With r2SCAN+rVV10, we obtain for a free-standing (110) film of 14 cation layers cut from zinc blende (F-43m) ZnO (Miller indices referred to a 4.5 × 4.5 × 4.5 Å cell, clean surface) (remark: not checked against measurements) an in-plane surface stress τ in the direction of the 3.21 Å cell vector (positive in tension) of -1.41 N/m, a surface stress f⊥ (perpendicular to the 3.21 Å cell edge, positive for tension) of -0.01 N/m and an absolute shear surface stress along the 3.21 Å lattice vector of 0.00 N/m.